| Formula | Symmetry | Functional | Result |
|---|---|---|---|
| Co1 Pt2 | C2/m | DFT (r2SCAN) | crystal density 17.60 g/cm³; decomposition energy (negative if stable) 69 meV/atom; atomisation energy per atom 5.45 eV/atom; density of states at the Fermi level 0.73 per eV per atom |
| Au2 Ba2 Cu10 La5 Rb1 | R-3m | DFT (r2SCAN) | crystal density 6.42 g/cm³; atomisation energy per atom 3.78 eV/atom; density of states at the Fermi level 0.698 per eV per atom |
| B4 Ba5 F2 O12 Zn2 | C2/c | DFT (r2SCAN) | crystal density 5.00 g/cm³; decomposition energy (negative if stable) -8 meV/atom; atomisation energy per atom 5.87 eV/atom |
| Hf8Cu5Pb2 | Cmmm | SCAN | crystal density 12.53 g/cm³; density of states at the Fermi level 0.56 per eV per atom |